Simulation summary

* a Si dangling bond (backed by two Si and one O) near the interface of HfO2 on Si(001), 0.4 Å into the Si from interface 1, the upper (001) face of Si against HfO2, total charge 0, reaction: Si-H → bare Si + H in a nearby bond: r²SCAN (remark: one path at one site in one model; the products have a lower arrangement; only H's modes are counted, with one too many at the saddle; the same calculation in HSE06 missed its lab check) zero-point correction to the forward barrier (with hydrogen) -0.048 eV, zero-point correction to the forward barrier (with deuterium) -0.034 eV, zero-point correction to the reverse barrier (with hydrogen) -0.008 eV, zero-point correction to the reverse barrier (with deuterium) -0.005 eV, zero-point correction to the reaction energy (with hydrogen) -0.041 eV, zero-point correction to the reaction energy (with deuterium) -0.029 eV
* Ga dangling bond back-bonded to three N atoms near the interface of SiO2 on the polar faces of Al0.25Ga0.75N, 0.6 Å into the Al0.25Ga0.75N from interface 1, the metal face, (0001), of Al0.25Ga0.75N against SiO2, total charge 0, reaction: among the atoms of Ga-H + H2O, a step that breaks Ga-H, Ga-O and O-H and forms Al-O, Ga-O and H-H: r²SCAN (remark: one path at one site in one model; a more direct path may be much lower; may include a change elsewhere in the stack; only H's modes are counted; not checked against measurements) zero-point correction to the forward barrier (with hydrogen) -0.112 eV, zero-point correction to the forward barrier (with deuterium) -0.079 eV, zero-point correction to the reverse barrier (with hydrogen) -0.015 eV, zero-point correction to the reverse barrier (with deuterium) -0.010 eV, zero-point correction to the reaction energy (with hydrogen) -0.097 eV, zero-point correction to the reaction energy (with deuterium) -0.069 eV
* SiO2/Si0.75Ge0.25(110) strained to Si, Si dangling bond (backed by three Si, a centre of the Pb family) near the interface, 0.9 Å into the Si0.75Ge0.25 from interface 1, total charge 0, reaction: Si• + NH3 → Si-NH2 + H: r²SCAN (remark: one path at one site in one model; the bonds that change differ from those named; the released atom ends up bonded, not free; the products have a lower arrangement; only H's modes are counted; not checked against measurements) zero-point correction to the forward barrier (with hydrogen) -0.242 eV, zero-point correction to the forward barrier (with deuterium) -0.171 eV, zero-point correction to the reverse barrier (with hydrogen) -0.056 eV, zero-point correction to the reverse barrier (with deuterium) -0.040 eV, zero-point correction to the reaction energy (with hydrogen) -0.186 eV, zero-point correction to the reaction energy (with deuterium) -0.131 eV
* reaction RuCp2* + O* → Ru(cyclo[CCHCHCHCH])(Cp)* + OH* on Ru(0001) precovered with 10.1 O per nm², A = 1.59 nm²: rev-vdW-DF2 (remark: the barrier may be too high, as the path starts above the reactants' lowest state) zero-point correction to the forward barrier -0.13 eV
* V_O near an interface of the La-doped HfO2/SiO2/Si(001) stack, 0.3 Å into the amorphous SiO2 from interface 3, the second interface of SiO2 with HfO2, total charge 0, reaction: the O vacancy + H2 → 2 H on its cations: r²SCAN (remark: one path at one site in one model; only H's modes are counted; not checked against measurements) zero-point correction to the forward barrier (with hydrogen) -0.025 eV, zero-point correction to the forward barrier (with deuterium) -0.018 eV, zero-point correction to the reverse barrier (with hydrogen) -0.040 eV, zero-point correction to the reverse barrier (with deuterium) -0.028 eV, zero-point correction to the reaction energy (with hydrogen) 0.015 eV, zero-point correction to the reaction energy (with deuterium) 0.011 eV
* the reaction Mo((CH3)3CN)2(N(CH3)2)2* + H* → Mo((CH3)3CN)2(N(CH3)2)* + HN(CH3)2* on Si-terminated Mo3Si(110): rev-vdW-DF2 (remark: a lower path, on which other bonds change too, may exist) zero-point correction to the forward barrier -0.08 eV
* ordinary Si–O bond in the vicinity of the interface of amorphous Hf0.5Zr0.5O2 on amorphous SiO2, 1.5 Å into the amorphous SiO2 from interface 1, total charge 0, reaction: Si-O + H2O → Si-OH + H-O: r²SCAN (remark: one path at one site in one model; an end point may not be fully relaxed; may include a change elsewhere in the stack; the top is that of another move than the named bonds'; only H's modes are counted, with one too many at the saddle; not checked against measurements) zero-point correction to the forward barrier (with hydrogen) 0.006 eV, zero-point correction to the forward barrier (with deuterium) 0.004 eV, zero-point correction to the reverse barrier (with hydrogen) 0.032 eV, zero-point correction to the reverse barrier (with deuterium) 0.023 eV, zero-point correction to the reaction energy (with hydrogen) -0.027 eV, zero-point correction to the reaction energy (with deuterium) -0.019 eV
* an N dangling bond (backed by two Si) near the interface of Si2N2O on Si(001), 4.7 Å into the amorphous Si2N2O from interface 2, total charge 0, reaction: N• + H2 → N-H + H: r²SCAN (remark: one path at one site in one model; the released atom ends up bonded, not free; r2SCAN's zero-point terms may not suit the hybrids; only H's modes are counted; not checked against measurements) zero-point correction to the forward barrier (with hydrogen) -0.127 eV, zero-point correction to the forward barrier (with deuterium) -0.090 eV, zero-point correction to the reverse barrier (with hydrogen) -0.126 eV, zero-point correction to the reverse barrier (with deuterium) -0.089 eV, zero-point correction to the reaction energy (with hydrogen) -0.001 eV, zero-point correction to the reaction energy (with deuterium) -0.001 eV